DFT results

Mn2Nb5 (I4/mmm) was studied in r2SCAN meta-GGA, where its density of states within about 0.2 eV of the Fermi level equals 1.050 states/eV per atom, its spin polarisation near the Fermi level equals -14.93 % and its largest spin moment on one atom equals 3.550 μB. Within r2SCAN meta-GGA, Cu2Al5 (R-3m) (-1.6% (0001) biaxial strain) is found to have a volume of 14.1 Å³ per atom. Within HSE06+BSE, Rb2Ga2As2O (C2/m) is found to have a median energy of the optical transitions of 4.267 eV. Within DFT (PBEsol), Co5Al (Amm2) (spin-unpolarized) (remark: doubtful) is found to have an energy relative to the ferromagnetic start of 156.0 meV per Co atom. Within TM, GdSc2ZnN (P4/mmm) (pressure: 10 GPa) is found to have a volume of 17.1 Å³ per atom. Pb3Zn2S5 (I-4m2) was studied in MACE-MPA-0 (machine-learned potential) (remark: without LO-TO splitting), where its highest zone-center phonon frequency equals 249 cm⁻¹. Within SG4, Na6AsPS8 (Pm) (remark: doubtful) is found to have a mean electron effective mass of 1.93 electron masses. Sr4PbO5 (I4) was studied in DD-RSH-CAM, where its calculated smallest direct gap equals 4.829 eV. Within PET-OMAD-S (machine-learned potential), V3Mo4 (R-3) is found to have a volume of 14.2 Å³ per atom. Within r2SCAN meta-GGA, TaIr2Co (Ama2) is found to have a volume of 13.9 Å³ per atom. Co3NiCu2 (Amm2) was studied in EAM (force field), where its volume equals 11.3 Å³ per atom. Co7Ir (P-6m2) was studied in BEEF-vdW, where its density of states within about 0.2 eV of the Fermi level equals 0.974 states/eV per atom, its spin polarisation near the Fermi level equals -45.65 % and its largest spin moment on one atom equals 1.781 μB. Mn4Fe8NiPt (C2) was studied in r2SCAN meta-GGA (remark: doubtful: the result may owe much to the strain of another method's geometry), where its density of states within about 0.4 eV of the Fermi level equals 0.798 states/eV per atom, its spin polarisation near the Fermi level equals -24.10 % and its largest spin moment on one atom equals 3.283 μB. PbSi7C3Ge5 (R3m) (pressure: 12 GPa) was studied in DFT (PBEsol), where its volume equals 16.1 Å³ per atom. Within DFT-LDA, Mg4Sn3GeAs8 (P1) (+2% strain along the [001] axis, no transverse cell relaxation) is found to have a hole mass (harmonic mean over directions) of 0.130 m_e. Within r2SCAN+D3(BJ), TaSe5 (Cmcm) (-1% (100) biaxial strain) is found to have a volume of 24.3 Å³ per atom.